Computed values

With WC, we obtain for a Pt-for-Ti substitution (PtTi) in cubic SrTiO3 (Pm-3m, No. 221) (substitution level 1/8) (remark: doubtful: it includes the strain energy of another functional's geometry) a substitution energy of 8.34 eV.
With SG4, we obtain for an Au-for-Cu substitution (AuCu) in Ir4Cu3O12 (Im-3, No. 204) (substitution level 1/6) a substitution energy of 1.50 eV.
With SCAN+rVV10, we obtain for an I-for-S substitution (IS) in In3Se2S (C2/m, No. 12) (substitution level 1/6) (remark: doubtful: it includes the strain energy of another functional's geometry) a substitution energy of 1.13 eV.
With PBEsol, we obtain for a Rh-for-Sn substitution (RhSn) in NiAs-type SnCu (substitution level 1/16) (remark: doubtful) a substitution energy of 1.53 eV.